First-principles data

Within LAK on r2SCAN geometries, an O atom (bonded to 1 Ga and 3 Zn; 2.63 Å from the defect) at interstitial H (charge -1; as H on metal; nearest metals Zn at 1.6 Å, Zn at 1.7 Å, Zn at 2.3 Å, Zn at 2.5 Å and Ga at 2.9 Å) in a-Ga-Zn-O (cation ratio Ga:Zn = 1:2) (remark: such values missed their lab check; a learned potential made the glass; usually not the lowest form at this charge) is found to have a C_Q(¹⁷O) of 2.58 MHz.

An O atom (bonded to 2 In and 1 Ga; 2.24 Å from the defect) at an O vacancy (charge +2; the missing O was bonded to 1 In and 2 Ga; nearest metals Ga at 1.9 Å, In at 2.0 Å, Ga at 2.2 Å, In at 2.9 Å and Ga at 3.6 Å) in non-crystalline In–Ga–Zn oxide with [In]:[Ga]:[Zn] = 2:3:1 was studied in HSE06 on r2SCAN geometries (remark: such values missed their lab check; a learned potential made the glass; includes a lasting rearrangement of the glass), where its C_Q(¹⁷O) equals 6.78 MHz.

An O atom (bonded to 3 Ga; 3.64 Å from the defect) at interstitial H (charge -1; as H on metal; nearest metals Zn at 1.6 Å, Zn at 2.0 Å, Zn at 3.2 Å, Ga at 3.2 Å and Zn at 3.5 Å) in a-Ga-Zn-O (cation ratio Ga:Zn = 1:1) was studied in r²SCAN (remark: such values missed their lab check; a learned potential made the glass; usually not the lowest form at this charge), where its C_Q(¹⁷O) equals 5.63 MHz and its asymmetry parameter of the nuclear quadrupole interaction equals 0.60.

Within HSE06 on r2SCAN geometries, an O atom (bonded to 1 In and 3 Zn; to 1 In and 2 Zn without the defect; 3.21 Å from the defect) at two interstitial H from a split H2 (charge 0; as one H on metal and a hydroxyl; the metals nearest to either H are Zn at 1.6 Å, Zn at 1.7 Å, In at 2.6 Å, Zn at 2.6 Å and In at 2.6 Å) in a-In-Zn-O (cation ratio In:Zn = 2:1) (remark: such values missed their lab check; a learned potential made the glass; the sign means little, as η is near 1) is found to have a C_Q(¹⁷O) of 2.17 MHz.

An O atom (bonded to 3 In at 2.04 to 2.10 Å) in a-In-Ga-O (cation ratio In:Ga = 2:1) (no defects, quench #8) was studied in LAK on r2SCAN geometries (remark: such values missed their lab check; a learned potential made the glass), where its C_Q(¹⁷O) equals 4.11 MHz.

An O atom (bonded to 2 In and 1 Ga; 3.52 Å from the defect) at an O vacancy holding one H (charge -1; as H on metal; the missing O was bonded to 1 In and 2 Ga; nearest metals Ga at 1.8 Å, Ga at 2.0 Å, In at 2.5 Å, Zn at 3.3 Å and Ga at 3.4 Å) in non-crystalline In–Ga–Zn oxide with [In]:[Ga]:[Zn] = 1:4:1 was studied in r²SCAN (remark: such values missed their lab check; a learned potential made the glass; it may ionize in a larger cell; metals trap two of the electrons, and in HSE06 such forms are almost never as stable as charge +1), where its C_Q(¹⁷O) equals 4.95 MHz and its asymmetry parameter of the nuclear quadrupole interaction equals 0.56.

Within r2SCAN with semicore states, an O atom (bonded to 2 In and 2 Zn at 1.92 to 2.58 Å) in a-In-Zn-O (cation ratio In:Zn = 1:2) (no defects, quench #4) (remark: such values missed their lab check; a learned potential made the glass) is found to have a C_Q(¹⁷O) of 3.13 MHz.

An O atom (bonded to 3 Ga; 2.53 Å from the defect) at interstitial H (charge -1; as a hydroxyl; nearest metals Ga at 2.3 Å, Ga at 2.4 Å, Ga at 2.6 Å, Ga at 2.7 Å and Zn at 3.1 Å) in a-Ga-Zn-O (cation ratio Ga:Zn = 5:1) was studied in LAK on r2SCAN geometries (remark: such values missed their lab check; a learned potential made the glass; metals trap two of the electrons), where its C_Q(¹⁷O) equals 5.14 MHz.

An O atom (bonded to 3 In and 1 Zn at 2.07 to 2.29 Å) in a-In-Zn-O (cation ratio In:Zn = 5:1) (no defects, quench #4) was studied in LAK on r2SCAN geometries (remark: such values missed their lab check; a learned potential made the glass), where its C_Q(¹⁷O) equals 2.71 MHz.

Within HSE06 on r2SCAN geometries, an O atom (bonded to 3 Ga; 3.20 Å from the defect) at an O vacancy holding one H (charge -1; as H on metal; the missing O was bonded to 3 Ga; nearest metals Ga at 1.7 Å, Ga at 1.9 Å, Ga at 2.1 Å, Ga at 3.1 Å and Ga at 3.3 Å) in amorphous Ga<sub>2</sub>O<sub>3</sub> (remark: such values missed their lab check; a learned potential made the glass; metals trap two of the electrons; includes a lasting rearrangement of the glass) is found to have a C_Q(¹⁷O) of 5.37 MHz.

An O atom (bonded to 3 In; 3.22 Å from the defect) at an O vacancy (charge 0; the missing O was bonded to 3 In and 1 Ga; nearest metals In at 1.9 Å, In at 2.1 Å, In at 2.4 Å, Ga at 2.4 Å and Ga at 3.7 Å) in non-crystalline In–Ga–Zn oxide with [In]:[Ga]:[Zn] = 3:2:1 was studied in LAK on r2SCAN geometries (remark: such values missed their lab check; a learned potential made the glass; it may ionize in a larger cell), where its C_Q(¹⁷O) equals 4.08 MHz.

Within HSE06 on r2SCAN geometries, an O atom (bonded to 2 In and 1 Ga; 2.57 Å from the defect) at an O vacancy holding one H (charge +1; as H on metal; the missing O was bonded to 1 In and 3 Ga; nearest metals Ga at 1.9 Å, Ga at 1.9 Å, Ga at 2.2 Å, In at 2.3 Å and Ga at 3.4 Å) in amorphous In-Ga oxide (In:Ga = 1:2) (remark: such values missed their lab check; a learned potential made the glass) is found to have a C_Q(¹⁷O) of -4.17 MHz.